Computed values

According to PET-MAD, harmonic, on a structure that the potential relaxed and DFT didn't, BaMgSe₆Sn₂ [I4/mcm] has a MLIP-predicted lowest ω_opt(Γ) (< 0 if imaginary) of 39 cm⁻¹, a MLIP highest zone-center phonon frequency without the non-analytical correction of 335 cm⁻¹, a phonon ω_min over cell-doubling q (ML potential, < 0 if imaginary) of 21 cm⁻¹, a frequency of the most unstable phonon mode with a machine-learned interatomic potential (negative, or 0 if all modes are stable) of 0 cm⁻¹, a maximum phonon frequency (machine-learning potential) of 344 cm⁻¹ and a mean phonon frequency ⟨ω⟩ (MLIP) of 138 cm⁻¹.
At the r²SCAN+rVV10 level, the (211) surface of CoBr2 [Pnnm] shows a γ_surf of 0.29 J/m².